Q: What does RPBE ΔSCF on r2SCAN+rVV10 geometries give for a Sc atom (bonded to 15 C) of gaseous tris(methylcyclopentadienyl)scandium (Sc(MeCp)3) (isolated molecule) (remark: its lab check passed, but lacked some of these elements; less sure for a transition metal in a compound)?
A: The core-level Sc 2p3/2 binding-energy shift (relative to Sc bonded to 15 C in gaseous ScCp3) is -0.35 eV.